crystal	space group	functional	f-electron excitation energy to the unoccupied bands in the Hubbard-I approximation [eV]
Dy5BS4	I4/m, tetragonal	DFT (PBEsol)	4.6
Sm2Ir2Al	Immm, orthorhombic	DFT (PBEsol)	5.0